We ran r²SCAN+rVV10 on α-tungsten monoboride (space group I4₁/amd, No. 141) (partner: MgO(001)) and found that its work of adhesion to MgO(001) by r2SCAN+rVV10 is 1.79 J/m² and its energy of the interface with MgO(001) by r2SCAN+rVV10 is 2.58 J/m².

When Re20Zn3Al7 (space group P4/mmm) (partner: MgO(001)) is calculated with r²SCAN+rVV10, the work of adhesion to MgO(001) by r2SCAN+rVV10 is 2.85 J/m² and the wetting ratio with MgO(001) by r2SCAN+rVV10 is 0.56.

When the W-Re compound W₉Re (space group P1̄, No. 2) is calculated with r²SCAN+rVV10, the work of adhesion to MgO(001) by r2SCAN+rVV10 is 1.02 J/m², the energy of the interface with MgO(001) by r2SCAN+rVV10 is 4.12 J/m² and the wetting ratio with MgO(001) by r2SCAN+rVV10 is 0.13.

When the Ta-W compound TaW₃ (space group Immm, No. 71) is calculated with r²SCAN+rVV10, the work of adhesion to MgO(001) by r2SCAN+rVV10 is 1.06 J/m² and the energy of the interface with MgO(001) by r2SCAN+rVV10 is 3.94 J/m².

When the V-Re-Co compound V₃Re₄Co (space group Im3̄m, No. 229) (partner: MgO(001)) is calculated with r²SCAN+rVV10, the work of adhesion to MgO(001) by r2SCAN+rVV10 is 2.64 J/m² and the wetting ratio with MgO(001) by r2SCAN+rVV10 is 0.34.

We ran r²SCAN+rVV10 on TiV2C (space group P4/nmm) (partner: MgO(001)) and found that its work of adhesion to MgO(001) by r2SCAN+rVV10 is 2.43 J/m².

When ScZrTiRu3 (space group P4mm) (partner: MgO(001)) is calculated with r²SCAN+rVV10, the work of adhesion to MgO(001) by r2SCAN+rVV10 is 2.55 J/m².